Computed values

Calculations on tin replacing indium (site 1 of 4) in CaY<sub>2</sub>In<sub>9</sub> (P4/mmm, No. 123) (1 in 18) with DFT (LDA) (remark: doubtful: it includes the strain energy of another functional's geometry) yield a substitution energy of -0.04 eV.

With DFT (r2SCAN), we obtain for gold replacing thallium (site 1 of 2) in KTl (P6<sub>3</sub>/mmc, No. 194) (1 in 16) a lattice constant a of 5.358 Å, a lattice constant c of 12.46 Å, a mean distance from the doped site to its 3 nearest neighbours of 3.025 Å and a change in volume per atom of -0.579 %.

With DFT (r2SCAN), we obtain for silicon replacing antimony (8-fold site) in Nb<sub>2</sub>AlSb<sub>3</sub> (P-4m2, No. 115) (1 in 24) a lattice constant a of 3.815 Å, a lattice constant c of 8.361 Å, a mean distance from the doped site to its 8 nearest neighbours of 2.692 Å and a change in volume per atom of -1.034 %.

With DFT (r2SCAN), we obtain for zinc replacing niobium in LaNbO<sub>4</sub> (I4<sub>1</sub>/a, No. 88) (1 in 10) a lattice constant a of 5.407 Å, a lattice constant c of 11.65 Å, a mean distance from the doped site to its 4 nearest neighbours of 1.920 Å and a change in volume per atom of 0.227 %.

Calculations on Se substituting for Ti in ramsdellite TiO2 (Pnma) (1 in 8) with r2SCAN+rVV10 yield a substitution energy of 8.44 eV.

With hybrid DFT (HSE06), we obtain for Hg<sub>2</sub>Zn<sub>2</sub>Se<sub>3</sub>Te (P-4m2, No. 115) (remark: doubtful) a calculated widest gap near the Fermi level of 0.564 eV.

With AM05, we obtain for beryllium replacing iron in Heusler MnFe<sub>2</sub>Si (25% Be) a density of states within about 0.4 eV of the Fermi level of 0.800 states/eV per atom, a net spin moment of the cell of 6.017 μB and a largest spin moment on one atom of 2.195 μB.

Calculations on tin replacing ruthenium (next to 8 Ru and 6 Si) in Ru<sub>5</sub>Si<sub>3</sub> (Pbam, No. 55) (1 in 20) with DFT (r2SCAN) yield a lattice constant a of 5.351 Å, a lattice constant b of 9.828 Å, a lattice constant c of 4.023 Å, a mean distance from the doped site to its 14 nearest neighbours of 2.808 Å and a change in volume per atom of 2.485 %.